Simulation summary

According to DFT-PBEsol, bismuth iron aluminum oxide (Bi2FeAlO6) in R3 (+2% (0001) biaxial strain) (remark: not the ground state; doubtful: two programs disagree under PBEsol) has an energy relative to the unstrained structure of 9.324 meV/atom.

According to CHGNet 0.3.0 (machine-learned potential), sodium chromium iron fluoride (Na2CrFeF6) in C2/m (-2% (001) biaxial strain) has an energy relative to the unstrained structure of 2.488 meV/atom and a mean in-plane stress σ∥ (positive = tensile) of -1.680 GPa.

At the Vashishta (force field) level, indium phosphide (InP) ([110] axis strained by +1.5%, remaining dimensions unchanged) shows an energy relative to the unstrained structure of 2.026 meV/atom and an axial stress under uniaxial loading (tensile positive) of 1.690 GPa.

At the SevenNet-l3i5 (machine-learned potential) level, ordered Ga0.5Al1.5O3 in Cm (+1.6% [001] uniaxial strain) shows an energy relative to the unstrained structure of 2.103 meV/atom and an axial stress under uniaxial loading (tensile positive) of 4.190 GPa.

According to PET-OMAD-S (machine-learned potential), Zr2Hf3C2N3 in R3m (+1.6% (0001) biaxial strain) has an energy relative to the unstrained structure of 7.943 meV/atom and a mean in-plane stress σ∥ (positive = tensile) of 6.574 GPa.

According to DFT-PBEsol, cadmium zinc sulfide (Cd2ZnS3) in C2 (+2% (001) biaxial strain, out-of-plane dimension fixed) (remark: doubtful) has an energy relative to the unstrained structure of 7.499 meV/atom.

At the PET-OMAD-S (machine-learned potential) level, AlBN2 in P3m1 (-3% (0001) biaxial strain) shows an energy relative to the unstrained structure of 27.02 meV/atom and a mean in-plane stress σ∥ (positive = tensile) of -18.64 GPa.

According to MACE-MPA-0 (machine-learned potential), Pd2Si in P-62m (-1% biaxial strain in the (0001) plane) has an energy relative to the unstrained structure of 1.294 meV/atom and a mean in-plane stress σ∥ (positive = tensile) of -1.458 GPa.

According to MACE-MPA-0 (machine-learned potential), In6PAs4Sb in R3 (-1% uniaxial strain along [1-100]) has an energy relative to the unstrained structure of 0.527 meV/atom and an axial stress under uniaxial loading (tensile positive) of -0.563 GPa.

According to DFT-PBEsol, an atomically thin sheet of ordered W0.5Mo0.5Te2 (under an in-plane biaxial strain of -1.5%) has an energy relative to the unstrained structure of 7.346 meV/atom and an avg. in-plane σ2D (tension > 0) of -2.095 N/m.

According to GFN1-xTB (tight binding), ordered AlP0.75As0.25 in Cm (-1.2% [010] uniaxial strain) has an energy relative to the unstrained structure of 0.955 meV/atom and an axial stress under uniaxial loading (tensile positive) of -1.204 GPa.

At the SevenNet-l3i5 (machine-learned potential) level, Sr2HfRuO6 in I4/m (+1.2% uniaxial strain along [110]) shows an energy relative to the unstrained structure of 1.397 meV/atom and an axial stress under uniaxial loading (tensile positive) of 2.810 GPa.

At the Tersoff (force field) level, quartz (SiO2) in P3221 (-1.5% (0001) biaxial strain) shows an energy relative to the unstrained structure of 2.040 meV/atom and a mean in-plane stress σ∥ (positive = tensile) of -1.593 GPa.

According to DFT-PBE, aluminum tantalum oxide (AlTaO4) in Cmc21 ([001] axis strained by +3%, remaining dimensions unchanged) has an energy relative to the unstrained structure of 4.549 meV/atom and an axial stress under uniaxial loading (tensile positive) of 3.864 GPa.

At the GFN1-xTB (tight binding) level, Ti4CN3 in R-3m (+0.75% biaxial strain in the (0001) plane) shows an energy relative to the unstrained structure of 1.523 meV/atom and a mean in-plane stress σ∥ (positive = tensile) of 3.091 GPa.

According to SevenNet-0 (machine-learned potential), an atomically thin sheet of titanium bromide (TiBr2) (uniaxial strain εxx = +2.4%, x ∥ shortest lattice vector) has an energy relative to the unstrained structure of 2.507 meV/atom and a uniaxial membrane stress (negative in compression) of 0.874 N/m.

According to PBE+rVV10L, an atomically thin sheet of ordered GeTe0.75S0.25 (under an in-plane biaxial strain of +2.4%) has an energy relative to the unstrained structure of 7.744 meV/atom and an avg. in-plane σ2D (tension > 0) of 1.095 N/m.

At the MEAM (force field) level, MnFe2Ni5 intermetallic in C222 (+2% (001) biaxial strain) shows an energy relative to the unstrained structure of 8.703 meV/atom and a mean in-plane stress σ∥ (positive = tensile) of 5.968 GPa.

According to PET-OMAD-S (machine-learned potential), HfSnSiO6 in P2 (+2% [010] uniaxial strain) has an energy relative to the unstrained structure of 0.943 meV/atom and an axial stress under uniaxial loading (tensile positive) of 0.779 GPa.

At the Stillinger-Weber (force field) level, a sheet of W2S3Se (+3% uniaxial strain along a shortest lattice vector) shows an energy relative to the unstrained structure of 9.475 meV/atom and a uniaxial membrane stress (negative in compression) of 3.424 N/m.

According to rev-vdW-DF2, MoO3 in Cmcm (-1.6% biaxial strain in the (010) plane) has an energy relative to the unstrained structure of 8.253 meV/atom and a mean in-plane stress σ∥ (positive = tensile) of -6.295 GPa.

At the SevenNet-l3i5 (machine-learned potential) level, potassium sodium chloride (K2NaCl3) in P-3m1 (+1.2% (0001) biaxial strain) shows an energy relative to the unstrained structure of 0.749 meV/atom and a mean in-plane stress σ∥ (positive = tensile) of 0.340 GPa.

At the r²SCAN+SOC level, barium calcium titanium oxide (BaCaTi2O6) in Fm-3m (+0.75% (111) biaxial strain) shows an energy relative to the unstrained structure of 1.650 meV/atom and a mean in-plane stress σ∥ (positive = tensile) of 2.865 GPa.

According to PET-OMat-S (machine-learned potential), gold copper germanide (AuCu3Ge4) in P2/m (+1.5% [100] uniaxial strain) has an energy relative to the unstrained structure of 1.290 meV/atom and an axial stress under uniaxial loading (tensile positive) of 1.586 GPa.

At the r²SCAN+rVV10 level, trigonal Se in P3221 (+0.5% (0001) biaxial strain) shows an energy relative to the unstrained structure of 0.008 meV/atom and a mean in-plane stress σ∥ (positive = tensile) of 0.103 GPa.

At the rigid-ion Morse (force field) level, scandium aluminum oxide (ScAlO3) in R3c (+3% (0001) biaxial strain) shows an energy relative to the unstrained structure of 25.76 meV/atom and a mean in-plane stress σ∥ (positive = tensile) of 13.23 GPa.

At the GFN1-xTB (tight binding) level, Sn5SiGe6 in P3m1 (-1% (11-20) biaxial strain) shows an energy relative to the unstrained structure of 1.252 meV/atom and a mean in-plane stress σ∥ (positive = tensile) of -0.822 GPa.

According to rev-vdW-DF2, niobium tungsten molybdenum selenide (NbW2MoSe8) in Pmm2 ([001] axis strained by +2%, remaining dimensions unchanged) has an energy relative to the unstrained structure of 4.271 meV/atom and an axial stress under uniaxial loading (tensile positive) of 3.264 GPa.

At the DFT-PBE level, φ-In2Ag (+3.6% (100) biaxial strain, out-of-plane dimension fixed) (remark: doubtful) shows an energy relative to the unstrained structure of 18.93 meV/atom.

At the DFT-PBE level, Pt4AlTlP3I3 in P3m1 (-4.5% uniaxial strain along [0001], other dimensions held) (remark: doubtful: it relaxed to a cell whose proportions differ from the given one's by over 8%) shows an energy relative to the unstrained structure of 2.546 meV/atom and an axial stress under uniaxial loading (tensile positive) of -1.064 GPa.

According to PET-MAD-S 1.6 (machine-learned potential), Cu2NF in P-4m2 (-1.6% (001) biaxial strain) has an energy relative to the unstrained structure of 2.627 meV/atom and a mean in-plane stress σ∥ (positive = tensile) of -2.339 GPa.

At the PET-OMAD-S (machine-learned potential) level, ordered PbS0.5Se0.5 in Pmm2 (+0.5% [010] uniaxial strain) (remark: doubtful) shows an energy relative to the unstrained structure of 0.261 meV/atom and an axial stress under uniaxial loading (tensile positive) of 0.612 GPa.